Computed values

With DFT (PBEsol), we obtain for Mn₆PtAl (Pm3̄) a cell volume per atom of 11 Å3/atom.